With PBE+D4, we obtain for Cl replacing O (Cl_O) in RbTlO in P4/nmm, tetragonal (1 in 8) (remark: doubtful: the moment doesn't fit the electron count, so bands are partly filled on this k-mesh) a calculated widest DOS gap near the Fermi level EF of 0.619 eV and a calculated gap between the highest occupied and lowest unoccupied levels of 0.000 eV.
Calculations on a neutral Si-site vacancy (V_Si) (site 2 of 4) in ordered Sn0.2Si0.8C in P3m1, trigonal (30-atom cell) with HSE03 (remark: doubtful: the moment doesn't fit the electron count, so bands are partly filled on this k-mesh) yield a calculated widest DOS gap near the Fermi level EF of 0.387 eV, a calculated gap between the highest occupied and lowest unoccupied levels of 0.000 eV, a cell spin magnetic moment of 1.111 μB and a largest single-site spin moment (m_max) of 0.363 μB.
Calculations on the (10-10) surface of NiAl in R-3m (7.0 Å film) with LDA (remark: doubtful: it includes the strain energy of another functional's geometry) yield a surface energy of 1.60 J/m2.
Calculations on S substituting for As in Al5P4As in R3m (1 in 4) with LDA yield a ΔE_sub of -0.42 eV.
With PBEsol, we obtain for Zr3TiO8 in I-42m a highest phonon frequency at q = 0 for the cell used in the calculation of 728.3 1/cm.
Calculations on Ge substituting for As in SrPtAs in P63/mmc (1 in 8) with PBE yield a density of states within about 0.4 eV of the Fermi energy of 0.527 states/eV per atom.
Calculations on an atomically thin sheet of GaS in R3m, rhombohedral (2 layers) with PBE+D3(BJ) yield a conduction band minimum below the vacuum level of 3.89 eV.
Calculations on P replacing N (P_N) in Zr2CN in R-3m, rhombohedral (1 in 7) with MACE-MPA-0 (machine-learned potential) yield a ΔE_sub of 2.21 eV.
Calculations on CoAl2 in P-3m1, trigonal with r2SCAN yield a density of states within about 0.4 eV of the Fermi energy of 0.517 states/eV per atom, a spin polarization near the Fermi level of -38.50 % and a largest single-site spin moment (m_max) of 1.839 μB.
Calculations on Zn7InS8 in Cm (close pair) with HSE06 yield a calculated widest DOS gap near the Fermi level EF of 1.331 eV and a calculated gap between the highest occupied and lowest unoccupied levels of 0.951 eV.
Calculations on an atomically thin sheet of As2Se3 with LDA yield a conduction band minimum below the vacuum level of 4.58 eV.
With PW91, we obtain for the (100) facet of D0a MoNi3 (4.1 Å film) (remark: doubtful: it includes the strain energy of another functional's geometry) a surface energy of 2.09 J/m2.
With PET-OMat-S (machine-learned potential), we obtain for Fe2SnGe in P-6m2 a G_Hill of 62.48 GPa, a Young's modulus E in the Hill approximation of 154.6 GPa, an elastic modulus C11 of 193.9 GPa, an elastic modulus C12 of 77.25 GPa, an elastic modulus C13 of 34.99 GPa and an elastic modulus C33 of 203.2 GPa.
Calculations on a neutral Al vacancy in AlP in Pa-3 (32-atom cell) with r2SCAN yield a mean radial displacement of the defect's first coordination shell (positive outward) of 0.133 Å and a largest displacement of a host atom of 0.542 Å.
Calculations on the (10-11) facet of As3P in R-3m, rhombohedral (16.2 Å film) with PBEsol yield a surface energy of 0.35 J/m2.
Calculations on a neutral Se vacancy (next to 3 Ga) in a sheet of InGaSe2 (under +2% of biaxial strain in its plane, 36-atom cell) with PBEsol (remark: doubtful) yield a conduction band minimum below the vacuum level of 4.92 eV.
With PBEsol, we obtain for Cd replacing Sc (Cd_Sc) in ScIn3O6 in R3, rhombohedral (1 in 4) a ΔE_sub of 7.89 eV.
With PBEsol, we obtain for ordered Ge0.5Si2.5N4 in Pm, monoclinic a lattice parameter a of 7.680 Å, a b-axis length of 2.939 Å and a length of lattice vector c of 7.703 Å.
Calculations on ordered Si0.375Ge0.625 in Cm, monoclinic with MACE-MPA-0 (machine-learned potential) yield an E_f of 0.09 eV/atom.
Calculations on the (11-20) facet of MoAs in P6_3/mmc, hexagonal (8.3 Å film) with MACE-MPA-0 (machine-learned potential) yield a surface energy of 1.46 J/m2.
Calculations on Na4Ag4SeSTe2 in I4mm with PET-MAD-S 1.6 (machine-learned potential) yield a cell volume per atom of 23.2 Å^3/atom.
Calculations on Zn5HgS6 in Pm, monoclinic with Stillinger-Weber (force field) yield a cell volume per atom of 20.7 Å^3/atom.
With PW91+SOC, we obtain for Li replacing Cu (Li_Cu) (next to 2 Au and 6 Bi) in AuCu2Bi3 in P-3m1, trigonal (25% Li) a density of states within about 0.4 eV of the Fermi energy of 0.437 states/eV per atom.
With PW91, we obtain for m-HfO2 (remark: doubtful: it includes the strain energy of another functional's geometry) an E_f of -3.61 eV/atom. Experimentally, it has a formation enthalpy of -1117.6 kJ/mol (monoclinic, 298 K, combustion calorimetry).